Computed values

1. Sn3Ho2Pb3S12 [Pmc21, No. 26]: r²SCAN effective mass of electrons 0.47 mₑ
2. Bi14MoO24 [I4/m]: r²SCAN effective mass of electrons 0.79 mₑ
3. C5H7N3OS2 [P-1, No. 2]: r2SCAN+rVV10 effective mass of electrons 3.40 mₑ
4. Rb3GaF6 [P-1]: r²SCAN effective mass of electrons 0.51 mₑ
5. Cs3Ca2USe6 [C2/m]: r2SCAN+rVV10 effective mass of electrons 7.70 mₑ
6. CH6N6O [P21/c, No. 14]: r2SCAN+rVV10 effective mass of electrons 7.10 mₑ
7. C3H7N3O5 [C2/c, No. 15]: r2SCAN+rVV10 effective mass of electrons 4.50 mₑ
8. C7H5ON [P-1, No. 2]: r2SCAN+rVV10 effective mass of electrons 1.90 mₑ
9. GeSe [Pmmn, No. 59]: r²SCAN effective mass of electrons 0.19 mₑ
10. C12H10Hg [P21/c, No. 14]: r2SCAN+rVV10 effective mass of electrons 1.40 mₑ
11. C18H30CdN4O6S2 [P-1, No. 2]: r2SCAN+rVV10 effective mass of electrons 41.00 mₑ
12. C20H20N2O6 [P-1, No. 2]: r2SCAN+rVV10 effective mass of electrons 3.70 mₑ